Computed values

## TiV₄Mn in No. 12
r²SCAN results
N_3d(EF) of Ti in states/(eV·Ti atom): 0.45
N_3d(EF) of V in states/(eV·V atom): 1.02
N_3d(EF) of Mn in states/(eV·Mn atom): 0.43

## NbRu2Zn in Fm-3m
r²SCAN results
N_4d(EF) of Nb in states/(eV·Nb atom): 0.44
N_4d(EF) of Ru in states/(eV·Ru atom): 1.12
N_3d(EF) of Zn in states/(eV·Zn atom): 0.034

## Ni2MnGe in Cmcm
r²SCAN results
N_3d(EF) of Ni in states/(eV·Ni atom): 0.30
N_3d(EF) of Mn in states/(eV·Mn atom): 0.16
N_4s(EF) of Ge in states/(eV·Ge atom): 0.050
N_4p(EF) of Ge in states/(eV·Ge atom): 0.24

## NbAl₁₂ in No. 204
r²SCAN results
N_4d(EF) of Nb in states/(eV·Nb atom): 1.83
N_3p(EF) of Al in states/(eV·Al atom): 0.34

## HfV₄In in No. 216
r²SCAN results
N_5d(EF) of Hf in states/(eV·Hf atom): 0.89
N_3d(EF) of V in states/(eV·V atom): 0.88
N_5s(EF) of In in states/(eV·In atom): 0.016
N_5p(EF) of In in states/(eV·In atom): 0.20

## La₅InSn₂ in No. 140
r²SCAN results
N_5d(EF) of La in states/(eV·La atom): 0.79
N_4f(EF) of La in states/(eV·La atom): 0.068
N_5s(EF) of In in states/(eV·In atom): 0.018
N_5p(EF) of In in states/(eV·In atom): 0.28
N_5s(EF) of Sn in states/(eV·Sn atom): 0.009
N_5p(EF) of Sn in states/(eV·Sn atom): 0.12

## Mn₂TaSe₆ in No. 12
r2SCAN+rVV10 results
N_3d(EF) of Mn in states/(eV·Mn atom): 0.32
N_5d(EF) of Ta in states/(eV·Ta atom): 0.57
N_4p(EF) of Se in states/(eV·Se atom): 0.26

## Fe₂Pt in No. 12
r²SCAN results
N_3d(EF) of Fe in states/(eV·Fe atom): 0.62
N_5d(EF) of Pt in states/(eV·Pt atom): 0.24

## Mg₂Pd₃Si in No. 166
r²SCAN results
N_4d(EF) of Pd in states/(eV·Pd atom): 0.12
N_3p(EF) of Si in states/(eV·Si atom): 0.29

## Pt₂NiIn in No. 139
r²SCAN results
N_5d(EF) of Pt in states/(eV·Pt atom): 0.34
N_3d(EF) of Ni in states/(eV·Ni atom): 1.02
N_5s(EF) of In in states/(eV·In atom): 0.052
N_5p(EF) of In in states/(eV·In atom): 0.21

## TiPt5Zn4 in P4/mmm
r²SCAN results
N_3d(EF) of Ti in states/(eV·Ti atom): 1.10
N_5d(EF) of Pt in states/(eV·Pt atom): 0.23
N_3d(EF) of Zn in states/(eV·Zn atom): 0.009

## Sr2C2At in C2/c
r2SCAN+rVV10 results
N_4d(EF) of Sr in states/(eV·Sr atom): 0.83
N_2p(EF) of C in states/(eV·C atom): 0.39
N_6p(EF) of At in states/(eV·At atom): 0.046

## Au2ZrGe in P4/mmm
r²SCAN results
N_5d(EF) of Au in states/(eV·Au atom): 0.11
N_4d(EF) of Zr in states/(eV·Zr atom): 0.63
N_4s(EF) of Ge in states/(eV·Ge atom): 0.012
N_4p(EF) of Ge in states/(eV·Ge atom): 0.14

## Rh₂SiSb in No. 11
r²SCAN results
N_4d(EF) of Rh in states/(eV·Rh atom): 0.17
N_3p(EF) of Si in states/(eV·Si atom): 0.11
N_5s(EF) of Sb in states/(eV·Sb atom): 0.033
N_5p(EF) of Sb in states/(eV·Sb atom): 0.15

## VFeCoGe in No. 216
r²SCAN results
N_3d(EF) of V in states/(eV·V atom): 0.53
N_3d(EF) of Fe in states/(eV·Fe atom): 0.29
N_3d(EF) of Co in states/(eV·Co atom): 0.23
N_4s(EF) of Ge in states/(eV·Ge atom): 0.004
N_4p(EF) of Ge in states/(eV·Ge atom): 0.075

## Mg₄HfIn₅ in No. 123
r²SCAN results
N_5d(EF) of Hf in states/(eV·Hf atom): 1.03
N_5s(EF) of In in states/(eV·In atom): 0.085
N_5p(EF) of In in states/(eV·In atom): 0.38

## V₂Si in No. 62
r²SCAN results
N_3d(EF) of V in states/(eV·V atom): 0.35
N_3p(EF) of Si in states/(eV·Si atom): 0.025

## Ba2Au4Sn3Sb in P-4m2
r²SCAN results
N_5d(EF) of Ba in states/(eV·Ba atom): 0.48
N_5d(EF) of Au in states/(eV·Au atom): 0.12
N_5s(EF) of Sn in states/(eV·Sn atom): 0.051
N_5p(EF) of Sn in states/(eV·Sn atom): 0.61
N_5s(EF) of Sb in states/(eV·Sb atom): 0.073
N_5p(EF) of Sb in states/(eV·Sb atom): 0.46

## Nb₆NiRh in No. 200
r²SCAN results
N_4d(EF) of Nb in states/(eV·Nb atom): 0.69
N_3d(EF) of Ni in states/(eV·Ni atom): 1.22
N_4d(EF) of Rh in states/(eV·Rh atom): 0.33

## BaLaPt₂Zn₂ in No. 164
r²SCAN results
N_5d(EF) of Ba in states/(eV·Ba atom): 0.90
N_5d(EF) of La in states/(eV·La atom): 1.23
N_4f(EF) of La in states/(eV·La atom): 0.10
N_5d(EF) of Pt in states/(eV·Pt atom): 0.17
N_3d(EF) of Zn in states/(eV·Zn atom): 0.009

## Ce₂MgSi₂ in No. 127
r²SCAN results
N_5d(EF) of Ce in states/(eV·Ce atom): 0.49
N_4f(EF) of Ce in states/(eV·Ce atom): 0.91
N_3p(EF) of Si in states/(eV·Si atom): 0.094

## LaCuAl₄Ge₂ in No. 166
r²SCAN results
N_5d(EF) of La in states/(eV·La atom): 0.50
N_4f(EF) of La in states/(eV·La atom): 0.052
N_3d(EF) of Cu in states/(eV·Cu atom): 0.022
N_3p(EF) of Al in states/(eV·Al atom): 0.094
N_4s(EF) of Ge in states/(eV·Ge atom): 0.008
N_4p(EF) of Ge in states/(eV·Ge atom): 0.12

## LaMg₂Ag₃ in No. 123
r²SCAN results
N_5d(EF) of La in states/(eV·La atom): 1.36
N_4f(EF) of La in states/(eV·La atom): 0.15
N_4d(EF) of Ag in states/(eV·Ag atom): 0.039

## ScHfZrAl in Pmmm
r²SCAN results
N_3d(EF) of Sc in states/(eV·Sc atom): 0.83
N_5d(EF) of Hf in states/(eV·Hf atom): 1.05
N_4d(EF) of Zr in states/(eV·Zr atom): 1.15
N_3p(EF) of Al in states/(eV·Al atom): 0.13

## Ag₂V₃SbS₆ in No. 38
r²SCAN results
N_4d(EF) of Ag in states/(eV·Ag atom): 0.21
N_3d(EF) of V in states/(eV·V atom): 1.22
N_5s(EF) of Sb in states/(eV·Sb atom): 0.031
N_5p(EF) of Sb in states/(eV·Sb atom): 1.08
N_3p(EF) of S in states/(eV·S atom): 0.17

## Y₅Ag₂Bi in No. 140
r²SCAN results
N_4d(EF) of Y in states/(eV·Y atom): 1.11
N_4d(EF) of Ag in states/(eV·Ag atom): 0.063
N_6s(EF) of Bi in states/(eV·Bi atom): 0.015
N_6p(EF) of Bi in states/(eV·Bi atom): 0.12

## Sc2MoRu5B2 in P4/mbm
r²SCAN results
N_3d(EF) of Sc in states/(eV·Sc atom): 0.33
N_4d(EF) of Mo in states/(eV·Mo atom): 0.41
N_4d(EF) of Ru in states/(eV·Ru atom): 0.70
N_2p(EF) of B in states/(eV·B atom): 0.21

## La₃Rh₂Pd₂Ge₄ in No. 71
r²SCAN results
N_5d(EF) of La in states/(eV·La atom): 0.87
N_4f(EF) of La in states/(eV·La atom): 0.085
N_4d(EF) of Rh in states/(eV·Rh atom): 0.41
N_4d(EF) of Pd in states/(eV·Pd atom): 0.22
N_4s(EF) of Ge in states/(eV·Ge atom): 0.016
N_4p(EF) of Ge in states/(eV·Ge atom): 0.44

## Ba2Ni2Ge2N in C2/m
r²SCAN results
N_5d(EF) of Ba in states/(eV·Ba atom): 0.31
N_3d(EF) of Ni in states/(eV·Ni atom): 0.45
N_4s(EF) of Ge in states/(eV·Ge atom): 0.020
N_4p(EF) of Ge in states/(eV·Ge atom): 0.38
N_2p(EF) of N in states/(eV·N atom): 0.29

## Ta₅P₄ in No. 87
r²SCAN results
N_5d(EF) of Ta in states/(eV·Ta atom): 0.41
N_3p(EF) of P in states/(eV·P atom): 0.12

## Ag₅AsSe₆ in No. 12
r²SCAN results
N_4d(EF) of Ag in states/(eV·Ag atom): 0.23
N_4s(EF) of As in states/(eV·As atom): 0.22
N_4p(EF) of As in states/(eV·As atom): 0.10
N_4p(EF) of Se in states/(eV·Se atom): 0.73

## TaWMoCr in No. 216
r²SCAN results
N_5d(EF) of Ta in states/(eV·Ta atom): 0.21
N_5d(EF) of W in states/(eV·W atom): 0.28
N_4d(EF) of Mo in states/(eV·Mo atom): 0.46
N_3d(EF) of Cr in states/(eV·Cr atom): 0.85